DFT results

Crystal	Symmetry	Theory	Result
Ti6ZnAs2	P-62m	DFT (r2SCAN)	theoretical band gap 0.00 eV
Li3TaSe4	P-43m	DFT (LDA)	theoretical smallest direct gap 2.845 eV